Computed values

Q: What does transition-state theory on r²SCAN+rVV10 give for the reaction O-[C3H9Si]* + Si2Cl6 → O-Si(SiCl3)Cl2* + [C3H9Si]Cl at a full inhibitor layer of (dimethylamino)trimethylsilane (bound by SiMe3(NMe2) + H* → SiC3H9* + C2H7N; 0.7 per nm²) on methylated a-SiO₂ slab modeling SiOCH, bearing 2.8 Si-CH₃ groups and 1.4 OH groups per nm² (10 Pa gas pressure, 1.45 nm² cell) (remark: not checked against measurements; an unconfirmed saddle; one patch of a glass that a learned potential made; the slab may have a lower form; with estimated vibrations)?
A: The log10 of the prefactor of the reaction from the adsorbed state in s⁻¹ (400 °C) is 11.6 and the log10 of the rate constant of the reaction from the adsorbed state in s⁻¹ (400 °C) is -6.3.